{"compound": "HfSTe", "space_group": "P3m1", "system": "sheet, 1 layer", "method": "rVV10", "density of states within about 0.2 eV of the Fermi level [states/eV per atom]": 0.224}
{"compound": "D022 TaAl₃", "method": "DFT-PBEsol", "density of states within about 0.2 eV of the Fermi level [states/eV per atom]": 0.157, "mean Fermi velocity [10⁵ m/s]": 3.499}
{"compound": "1T-PtSe₂", "space_group": "P3̄m1", "system": "sheet, 4 layers thick", "method": "DFT (LDA)", "remark": "doubtful", "density of states within about 0.2 eV of the Fermi level [states/eV per atom]": 0.204}
{"compound": "δ-Al₃Ni₂", "space_group": "P3̄m1", "method": "WC", "density of states within about 0.2 eV of the Fermi level [states/eV per atom]": 0.266}